First-principles data

| compound | space group | case | theory | remark | result |
|---|---|---|---|---|---|
| PtPd3Ni4Si8 | Pm, #6 | neutral vacant palladium site (site 1 of 3), supercell of 32 atoms | r2SCAN meta-GGA | - | mean outward relaxation of the nearest neighbours around the defect -0.064 angstrom; maximum host-atom displacement 0.175 angstrom |
| CrAu12In3 | P4/mmm, #123 | neutral oxygen interstitial, 32-atom supercell, referenced to the pure elements | r2SCAN meta-GGA | - | E_form 0.06 eV |
| CuSbSnS4 | Imma, #74 | lead at the tin position, site fraction 1/4 | r2SCAN-L | doubtful: it includes the strain energy of another functional's geometry | ΔE_sub 0.35 eV |
| V10Mn | C2/m | (001) surface, 9.7 Å film | HSE06 hybrid DFT | - | density of electronic states g(E) within roughly 0.2 eV on either side of the Fermi level 0.892 states/eV per atom |
| PtSe2 | R-3m, #166 | atomically thin sheet, 1L | r2SCAN meta-GGA | - | CBM depth below vacuum 4.34 eV |
| Pb2As3O6Br | P21/m, #11 | tin at the arsenic position (site 1 of 3), site fraction 1/12 | r2SCAN meta-GGA | - | ΔE_sub 0.62 eV |
| Ag8Ge | I4/mmm, #139 | (100) surface plane, thickness t = 12.9 Å | DFT (PBEsol) | - | calculated band gap 0.00 eV |
| BeTe | F-43m, #216 | ruthenium at the beryllium position, site fraction 1/27 | mBEEF | - | M_tot per cell 1.999 Bohr magnetons; maximum local spin moment 1.367 Bohr magnetons |
| Lu2Sc2Cu4O4Se3S | I4mm, #107 | - | DFT (PBEsol) | - | calculated band gap 1.28 eV |
| VP4 | C2/m | - | r2SCAN meta-GGA | - | calculated band gap 0.00 eV |
| PtNi3 | R-3m, #166 | (10-10) surface plane, thickness t = 5.3 Å | BEEF-vdW | - | magnetic moment 0.66 μB per atom |
| URh2Ge2 | Cmme, #67 | tin at the germanium position (5-fold site), site fraction 1/12 | SOGGA11 | not the ground state; doubtful: it includes the strain energy of another functional's geometry | ΔE_sub 0.79 eV |
| Zr5NO2 | - | (110) thin film, ≈10-Å-thick layer, indices in the ordered crystal's lattice basis | HSE06 hybrid DFT | - | calculated band gap 0.00 eV |
| SrIn8 | I4/mmm, #139 | (100) surface plane, thickness t = 4.9 Å | BEEF-vdW | doubtful | density of electronic states g(E) within roughly 0.2 eV on either side of the Fermi level 0.887 states/eV per atom |
| Ti3Nb2Ru5 | P-1 | Hf substituting for Nb, 1 in 6 | vdW-DF3-opt2 | - | density of electronic states g(E) within roughly 0.4 eV on either side of the Fermi level 0.714 states/eV per atom |
| AuF2 | Cmce | Cu substituting for Au, 1 in 8 | r2SCAN+D3(BJ) | doubtful | density of electronic states g(E) within roughly 0.4 eV on either side of the Fermi level 0.058 states/eV per atom; M_tot per cell 0.000 Bohr magnetons; DOS spin polarization near EF -4.77 % |
| In3GaAl3N7 | Cm, #8 | neutral nitrogen interstitial, supercell of 42 atoms | HSE06 hybrid DFT | - | calculated largest gap near EF 1.383 eV; calculated E_LUMO − E_HOMO 1.383 eV; M_tot per cell 1 Bohr magnetons; maximum local spin moment 0.246 Bohr magnetons |
| Ba2MgAl7 | P-4m2, #115 | neutral vacant aluminum site (site 1 of 5), 30-atom supercell, referenced to the pure elements | r2SCAN-L | doubtful: it includes the strain energy of another functional's geometry | E_form 2.07 eV |
| Ti2Ru3Ga | P-3m1, #164 | (10-10) surface plane, thickness t = 7.4 Å | r2SCAN+SOC | - | density of electronic states g(E) within roughly 0.2 eV on either side of the Fermi level 0.532 states/eV per atom |
| SnWMoS6 | Cm, #8 | - | mBEEF | - | conduction-band effective mass 1.08 mₑ |
| Ag2In5Sn | Cm, #8 | (010) surface plane, thickness t = 6.4 Å | DFT (PBEsol) | - | calculated band gap 0.00 eV |
| La2GaAl5 | Amm2, #38 | lead at the gallium position, site fraction 1/4 | vdW-DF3-opt2 | doubtful | ΔE_sub 0.71 eV |
| NbVMoSi | Ama2, #40 | - | vdW-DF3-opt2 | - | density of electronic states g(E) within roughly 0.4 eV on either side of the Fermi level 0.770 states/eV per atom |
| SrIrIn2 | Cmcm | K substituting for Sr, 1 in 8 | PET-MAD-S 1.6 (machine-learned potential) | - | ΔE_sub 1.60 eV |